{"compound": "ZnSe", "system": "+3% (110) biaxial strain", "method": "WC", "energy relative to the unstrained cell [meV/atom]": 13.97, "mean in-plane stress, positive in tension [GPa]": 3.488}
{"compound": "antifluorite Na2Se", "space_group": "Fm-3m", "system": "+1% (110) biaxial strain", "method": "PET-OMat-S (machine-learned potential)", "energy relative to the unstrained cell [meV/atom]": 0.817, "mean in-plane stress, positive in tension [GPa]": 0.486}
{"compound": "rutile SnO2", "space_group": "P42/mnm", "system": "-1.5% biaxial strain in the (001) plane", "method": "PBEsol", "energy relative to the unstrained cell [meV/atom]": 5.474, "mean in-plane stress, positive in tension [GPa]": -4.533}
{"compound": "Zn2STe", "space_group": "R3m", "system": "-1.5% uniaxial strain along [0001]", "method": "Stillinger-Weber (force field)", "energy relative to the unstrained cell [meV/atom]": 1.666, "uniaxial stress, positive in tension [GPa]": -1.456}
{"compound": "YAlN2", "space_group": "P3m1", "system": "+1% biaxial strain in the (0001) plane", "method": "PET-OMat-S (machine-learned potential)", "energy relative to the unstrained cell [meV/atom]": 1.454, "mean in-plane stress, positive in tension [GPa]": 1.606}
{"compound": "Ni3Si", "space_group": "Pm-3m", "system": "uniaxial [111] strain of +1.6%", "method": "GFN1-xTB (tight binding)", "energy relative to the unstrained cell [meV/atom]": 0.754, "uniaxial stress, positive in tension [GPa]": 0.705}
{"compound": "BN", "space_group": "F-43m", "system": "-1.5% biaxial strain in the (001) plane", "method": "PET-OMat-S+D3(BJ) (machine-learned potential)", "energy relative to the unstrained cell [meV/atom]": 7.395, "mean in-plane stress, positive in tension [GPa]": -13.68}
{"compound": "Y2C", "space_group": "R-3m", "system": "-1% biaxial strain in the (0001) plane", "method": "PET-MAD-S 1.6 (machine-learned potential)", "energy relative to the unstrained cell [meV/atom]": 2.174, "mean in-plane stress, positive in tension [GPa]": -1.579}